r²SCAN gives Ba2Pd3Ga2 (C2/m) a barium electric field gradient (Vzz) of -17.4 ×10²¹ V/m², an EFG asymmetry parameter η at the Ba site of 0.41, a size of the Ba NMR quadrupolar coupling CQ of 99.5 MHz, a highest Ba NQR frequency of 51.1 MHz, a gallium electric field gradient (Vzz) of 6.73 ×10²¹ V/m² and an EFG asymmetry parameter η at the Ga site of 0.27. r²SCAN+U+rVV10 gives Cs3AgCo2Cl8 (P-3m1) a V/N of 30 Å^3/atom. r²SCAN predicts that NaSr3Be3(BO3)3F4 (R3m) has a density-of-states mass of conduction electrons of 0.54 m_0, an effective density of states for electrons at T = 300 K of 9.8e+18 cm⁻³, an energy distance from the lowest conduction band to the next of 1.19 eV, an effective mass (holes) of 2.2 m_0, a mdh* of 2.1 m_0 and a hole effective density of states (Nv) at 300 K of 7.6e+19 cm⁻³. r²SCAN gives Sc4RhCu2Ag (R-3m) an E_f of -0.5 eV/atom. r²SCAN predicts that tetragonal GeY (I41/amd, No. 141) has a bulk elastic modulus of 83 GPa. r²SCAN predicts that SrCu2ZnGa (Imm2) has a V/N of 19 Å^3/atom. HSE06 predicts that cubic Ca2SnZn (Fm-3m, No. 225) has a calculated Eg^SOC of 0.00 eV. r²SCAN predicts that monoclinic Ga3SnZn (P21/m, No. 11) has a Bader volume averaged over Zn sites of 15.7 Å³, a Bader volume averaged over Ga sites of 19.6 Å³ and a Bader volume averaged over Sn sites of 25.3 Å³. HSE06 predicts that orthorhombic Cs2FeMoS4 (Fddd, No. 70) has a calculated direct gap Eg^dir of 1.10 eV. r²SCAN predicts that LaRhGeF (P4/nmm) has a La 5d PDOS per atom integrated over occupied states of 1.6, a DOS-weighted average of E − EF over occupied La 5d states of -3.94 eV, a La 4f PDOS per atom integrated over occupied states of 0.2, a DOS-weighted average of E − EF over occupied La 4f states of -2.88 eV, a Rh 4d PDOS per atom integrated over occupied states of 8.3 and a DOS-weighted average of E − EF over occupied Rh 4d states of -3.06 eV. r²SCAN gives orthorhombic Al3Sc2Zn (Pmm2, No. 25) a V/N of 18 Å^3/atom. r²SCAN predicts that cubic BeCr4S8Zn (F-43m, No. 216) has a Zn 3d PDOS per atom integrated over occupied states of 10, an occupied Zn 3d band center relative to the valence band maximum of -6.73 eV, a Cr 3d PDOS per atom integrated over occupied states of 4.7, an occupied Cr 3d band center relative to the valence band maximum of -2.11 eV, a S 3p PDOS per atom integrated over occupied states of 4.7 and an occupied S 3p band center relative to the valence band maximum of -3.02 eV. r²SCAN predicts that monoclinic LaP2 (Cc, No. 9) has a density-of-states mass of conduction electrons of 0.67 m_0, an effective density of states for electrons at T = 300 K of 1.4e+19 cm⁻³, an energy distance from the lowest conduction band to the next of 0.14 eV, an effective mass (holes) of 0.91 m_0, a mdh* of 0.82 m_0 and a hole effective density of states (Nv) at 300 K of 1.9e+19 cm⁻³. r²SCAN gives tetragonal O4Sr5 (I4/m, No. 87) a mean net atomic charge of Sr from Bader analysis of 1.40 e and a mean net atomic charge of O from Bader analysis of -1.55 e. r²SCAN+rVV10 gives La2InSb4 (P-4m2) a spectral reflectance R(λ) at 450 nm of 49 %, a spectral reflectance R(λ) at 550 nm of 45 %, a spectral reflectance R(λ) at 633 nm of 41 % and a spectral reflectance R(λ) at 650 nm of 40 %. r²SCAN gives GdZnPO (R-3m) a P 3p PDOS per atom integrated over occupied states of 4.5, an occupied P 3p band center relative to the valence band maximum of -2.90 eV, an O 2p PDOS per atom integrated over occupied states of 4.9 and an occupied O 2p band center relative to the valence band maximum of -4.31 eV. r²SCAN predicts that KEuFe4P4 (P4/mmm) has a europium 5d density of states at the Fermi energy per eV per europium atom of 0.25, a europium 4f density of states at the Fermi energy per eV per europium atom of 1.83, an iron 3d density of states at the Fermi energy per eV per iron atom of 0.97 and a phosphorus 3p density of states at the Fermi energy per eV per phosphorus atom of 0.19. r²SCAN gives orthorhombic Cu2GeS2Te (Imm2, No. 44) a copper electric field gradient (Vzz) of 4.14 ×10²¹ V/m², an EFG asymmetry parameter η at the Cu site of 0.13, a size of the Cu NMR quadrupolar coupling CQ of 22.0 MHz, a highest Cu NQR frequency of 11.0 MHz, a germanium electric field gradient (Vzz) of -4.33 ×10²¹ V/m² and an EFG asymmetry parameter η at the Ge site of 0.41. r²SCAN predicts that UB2C (Pmma) has a plasma frequency of 2.72 eV, a root-mean-square Fermi velocity of 2.73 ×10⁵ m/s, a figure of merit ρ0λ of 19.5 ×10⁻¹⁶ Ω m², a lowest plasma frequency ωp of 1.70 eV, a maximum plasma frequency of 3.62 eV and a resistivity scaling figure of merit ρλ for the best axis of 12.3 ×10⁻¹⁶ Ω m². r²SCAN+U predicts that monoclinic Cl6KLi2U (C2/c, No. 15) has a size of the Li NMR quadrupolar coupling CQ of 0.023 MHz and a highest Li NQR frequency of 0.012 MHz. r²SCAN predicts that tetragonal ordered BaAu2Ge0.5Si1.5 (P-4m2, No. 115) has a Bader volume averaged over Ba sites of 24.1 Å³, a Bader volume averaged over Au sites of 24.5 Å³, a Bader volume averaged over Ge sites of 18.2 Å³ and a Bader volume averaged over Si sites of 17.3 Å³. r²SCAN+rVV10 predicts that La6Se5S (C2/m) has a lanthanum 5d density of states at the Fermi energy per eV per lanthanum atom of 0.82, a lanthanum 4f density of states at the Fermi energy per eV per lanthanum atom of 0.21, a selenium 4p density of states at the Fermi energy per eV per selenium atom of 0.066 and a sulfur 3p density of states at the Fermi energy per eV per sulfur atom of 0.056. r²SCAN+U predicts that monoclinic Na2NpO6Sr2 (C2/m, No. 12) has a valence band edge splitting ΔEv between spin channels of 0.10 eV and an opposite-spin conduction band edge above the CBM of 0.18 eV. r²SCAN gives the 119Sn Mössbauer spectrum of tetragonal C3Sn4Y10 (I4/mmm, No. 139) an average isomer shift relative to CaSnO3 or SnO2 of 1.69 mm/s. r²SCAN gives tetragonal FeInNb2 (P4/mmm, No. 123) an unscreened free-electron (Drude) plasma energy of 3.68 eV, a lowest-energy plasmon of 15.54 eV, a percentage of solar radiation absorbed by an opaque slab of 41 %, a fraction of daylight transmitted by a 10-nm-thick film of 18 % and a mean imaginary dielectric constant ε₂ due to interband transitions at wavelengths of 800 to 2500 nm of 42. r²SCAN gives orthorhombic Mg4Pd4Sr3 (Immm, No. 71) a bulk elastic modulus of 51 GPa. r²SCAN gives orthorhombic CuKMnSSe2 (Cmcm, No. 63) a size of the Cu NMR quadrupolar coupling CQ of 4.01 MHz, a highest Cu NQR frequency of 2.09 MHz, a manganese electric field gradient (Vzz) of 1.94 ×10²¹ V/m², an EFG asymmetry parameter η at the Mn site of 0.03, a size of the Mn NMR quadrupolar coupling CQ of 15.5 MHz and a highest Mn NQR frequency of 4.64 MHz. r²SCAN predicts that monoclinic Au4Zn2Zr3 (C2/m, No. 12) (remark: metallic, and in good metals electrons carry most of the heat) has a Pugh's ductility index (B/G) of 2.68, a longitudinal wave velocity of 4.09 km s⁻¹, a S-wave velocity VS of 2.04 km s⁻¹, a Debye-averaged speed of sound of 2.29 km s⁻¹, a Debye temperature of 262 K and a minimal lattice thermal conductivity (k_min) of 0.67 W/(m K). r²SCAN gives tetragonal Li3S4Sb (I-42m, No. 121) a mean net atomic charge of Li from Bader analysis of 0.89 e, a mean net atomic charge of Sb from Bader analysis of 1.70 e and a mean net atomic charge of S from Bader analysis of -1.09 e. r²SCAN+rVV10 predicts that orthorhombic Br3ITa (Immm, No. 71) has a V/N of 31 Å^3/atom. r²SCAN+rVV10 predicts that orthorhombic In4S3 (Pnnm, No. 58) has a Pugh's ductility index (B/G) of 1.81, a longitudinal wave velocity of 3.47 km s⁻¹, a S-wave velocity VS of 1.96 km s⁻¹, a Debye-averaged speed of sound of 2.18 km s⁻¹, a Debye temperature of 221 K and a minimal lattice thermal conductivity (k_min) of 0.48 W/(m K). r²SCAN gives YZrRuIr (P4mm) an yttrium electric field gradient (Vzz) of -1.05 ×10²¹ V/m², an EFG asymmetry parameter η at the Y site of 0.00, a zirconium electric field gradient (Vzz) of 1.87 ×10²¹ V/m², an EFG asymmetry parameter η at the Zr site of 0.00, a size of the Zr NMR quadrupolar coupling CQ of 7.94 MHz and a highest Zr NQR frequency of 2.38 MHz.